## GeSe in the amorphous state, one H2O molecule, at the bottleneck of one simulation cell, centered 1.66 Å from the nearest atom of the unperturbed glass, shortest guest–host contact H···Se 2.19 Å
rev-vdW-DF2 on r2SCAN+rVV10 geometries results
remark: not checked against measurements; a learned potential made the glass; a lower path may be missing
activation energy for permeation, from the gas phase to the top of the easiest path through the glass: 0.78 eV
migration energy E$_m$ (deepest site to the peak of the lowest-barrier path across the glass): 1.24 eV

## zinc-blende InAs, Co$_{i}$, best-case growth conditions for incorporation, μ_Co = 0 eV with the elemental standard state as zero
r2SCAN+rVV10 with HSE06 band edges results
remark: a lower state may be missing; not checked against measurements
formation energy in the +2 charge state with the Fermi level at the valence band maximum: 1.20 eV
formation energy in the +1 charge state with the Fermi level at the valence band maximum: 1.26 eV
defect formation energy at mid-gap: 1.47 eV